GeSi2C3 (Cm), +2% biaxial strain in the (001) plane; DFT-PBEsol; calculated energy band gap 0.50 eV
Ba4AsBr5 (Immm); PET-OMat-S (machine-learned potential); heat of formation -2.07 eV atom⁻¹
lanthanum indium carbide (LaInC) (#129); DFT-HSE06; heat of formation 0.44 eV atom⁻¹
Sc-Ru-Ni compound Sc₂RuNi (#123), at 20 GPa; PBEsol+DMFT; maximum PM-phase persistent d-shell moment 0.043 Bohr magnetons; instantaneous d-shell moment (maximum over sites) 1.414 Bohr magnetons; quasiparticle mass enhancement 1.067
strontium calcium oxide (SrCaO₂) (#62); DFT-r2SCAN; static relative permittivity 15.4
hafnium tin antimonide (Hf₂SnSb₃) (#115), +1.5% biaxial strain in the (100) plane; DFT-r2SCAN; DOS within ~0.2 eV of E_F 0.346 states/eV per atom; strain energy E_s 5.632 meV per atom; average in-plane normal stress (+ tensile, − compressive) 2.450 GPa
Al₃PAs₂ (#156), +2.4% biaxial strain in the (0001) plane, other dimensions held; PET-OMat-S+D3(BJ) (machine-learned potential); strain energy E_s 14.29 meV per atom; average in-plane normal stress (+ tensile, − compressive) 4.157 GPa
VPdGeSi (#31), on the lattice of HfPdGeSi; HISS; calculated energy band gap 0.00 eV
lanthanum gallium selenide (LaGaSe₂) (#11); DFT-r2SCAN; lowest optical-branch frequency at the BZ center (negative for an imaginary mode) 51.42 cm⁻¹; average electronic part of the relative permittivity 10.76; zero-frequency electronic refractive index (directional average) 3.280
Y₂O₂S (#15); DFT-PBEsol (remark: without LO-TO splitting); highest-frequency Γ mode without LO–TO splitting 574 cm⁻¹
ScBr2Cl (C2/m); vdW-DF2; atomic volume 31.2 Å³/atom
Mo-Ni-Al compound MoNi₂Al (#123), +1.5% shear strain between [110] and [001]; PET-OMat-S (machine-learned potential); strain energy E_s 1.273 meV per atom; shearing stress (τ) 2.148 GPa
gallium selenide (Ga₂Se₅) (#87); DD-r2SCANH; calculated energy band gap 2.42 eV
Mg-Zn-Cu compound Mg₃Zn₂Cu (#65); PET-OMat-S (machine-learned potential) (remark: without LO-TO splitting); highest-frequency Γ mode without LO–TO splitting 256 cm⁻¹
tetragonal BaO₂; DSH; calculated smallest valence-to-conduction band gap at the same k-point 5.473 eV
BaAlBSnO₆ (#146); DFT-PBEsol; atomic volume 13.8 Å³/atom